First-principles data

At the DFT-r2SCAN level, a neutral H interstitial in HfZr7N8 (space group C2/m) (32-atom cell, from the pure elements) shows a ΔEf of 1.33 eV.
According to rev-vdW-DF2, the (11-20) surface plane of delta-WN (space group P-6m2) (5.7 Å thick) has a work function φ of 4.72 eV. As measured, WN (phase not stated) has a work function of 5 eV (capacitor top electrode material).
According to MACE-MPA-0 (machine-learned potential), a Zr_Hf center in SnNbHfS6 (space group P3m1) (substituted fraction x = 1/4) (remark: doubtful: it includes the strain energy of another functional's geometry) has a substitution energy of 0.20 eV.
According to LAK, a neutral V_Sn center in A15 SnNb3 (tin-rich, 32 atoms/cell) (remark: doubtful: it includes the strain energy of another functional's geometry) has a ΔEf of 3.96 eV.
At the DFT-r2SCAN level, the (100) surface of O'3-NaNiO2 (space group C2/m) (5.0 Å film) shows a surface energy per unit area of 1.25 J/m2.
At the DFT-PBE level, the (111) surface plane of Ni (space group Fm-3m) (12.2 Å thick) shows a magnetic moment per atom of 0.67 μ_B/atom.
At the PET-OMat-S (machine-learned potential) level, a Te_P center in Y2PCl3 (space group P4/mmm) (substituted fraction x = 1/4) shows a substitution energy of -0.80 eV.
At the DFT-PBEsol level, the (010) surface of GaBO2S (space group Ima2) (18.0 Å film) shows a surface energy per unit area of 0.47 J/m2.
At the DFT-PBEsol level, Ag substituting for Pt in RuIrPtNiAl4 (space group Pmmm) (1 in 4) shows an average DOS within approximately ±0.4 eV of the Fermi level of 0.354 states/eV per atom.
At the DFT (LDA) level, a neutral Se_Mo center (next to 6 Se) in MoSSe (space group P-6m2) (24-atom simulation cell) shows a computed occupied-unoccupied gap of 0.000 eV.
According to DFT-r2SCAN, the (11-20) surface plane of Al2PAs (space group R-3m) (9.1 Å thick) has a work function φ of 4.80 eV.
At the HSE06@PBE level, a neutral V_Ge center in α-quartz GeO2 (27-atom simulation cell) (remark: doubtful) shows a computed widest band gap in the vicinity of the Fermi level of 2.277 eV. As measured, undoped GeO2 (hexagonal, quartz type, P3121) has a band gap of 6.6 eV.
According to DFT-PBEsol, a Ti_Zr center (site 2 of 3) in Zr5HfN6 (space group P-1) (substituted fraction x = 1/10) has an average DOS within approximately ±0.4 eV of the Fermi level of 0.332 states/eV per atom.
At the WC level, the (100) surface plane of Bi5GaIn4 (space group I-4m2) (9.6 Å thick) shows an EA of 3.89 eV.
At the DFT-PBEsol level, the (110) surface plane of Heusler Co2FeGe (space group Fm-3m) (4.0 Å thick) shows a spin polarization around the Fermi energy of -43.45 % and a maximum local spin moment of 2.811 Bohr magnetons.
According to DFT-PBEsol, W3GeSi5 (space group Cm) has a mean atomic volume of 13.7 Å3/atom.
According to DFT-PBEsol, the (11-20) surface of RhPt (space group R-3m) (9.5 Å film) has a mean NN distance of 2.639 Å, a distance between the top and bottom atomic planes of the slab of 8.011 Å and a shortest interatomic contact of 2.603 Å.
At the DFT-PBEsol level, ThPtPb (space group P-62m) shows a mean atomic volume of 23.9 Å3/atom.
According to DFT (LDA), a Fe_Pt center (next to 6 Te) in PtSeTe (space group P-3m1) (substituted fraction x = 1/8) has an average DOS within approximately ±0.4 eV of the Fermi level of 0.450 states/eV per atom, a spin polarization around the Fermi energy of -13.39 %, a net spin magnetization integrated over the cell of 1.206 Bohr magnetons and a maximum local spin moment of 1.246 Bohr magnetons.
At the DFT-PBEsol level, VMoCo2Si2 (space group Pmn21) shows a mean atomic volume of 12.0 Å3/atom.
According to PW91, a Cl_Se center (site 5 of 5) in Hg2Cd4SSe5 (space group P3m1) (substituted fraction x = 1/15) (remark: doubtful: it includes the strain energy of another functional's geometry) has a substitution energy of -0.25 eV.
At the rVV10 level, a Ti_Nb center in Co3Nb (space group P6_3/mmc) (substituted fraction x = 1/6) shows a net spin magnetization integrated over the cell of 0.012 Bohr magnetons and a maximum local spin moment of 0.001 Bohr magnetons.
At the SevenNet-l3i5+D3(BJ) (machine-learned potential) level, the (100) surface plane of ScBaO2I (space group Cmcm) (6.0 Å thick) shows a surface energy per unit area of 0.88 J/m2.
According to DFT (LDA), a sheet of TlGaSeTe (space group R3m) (3 layers) has an average DOS within approximately ±0.2 eV of the Fermi level of 0.096 states/eV per atom.